Simulation summary

With SCAN, we obtain for BaFGeSc (space group P4/nmm) (remark: doubtful: it includes the strain energy of another functional's geometry) a formation energy per atom of -2.04 eV/atom.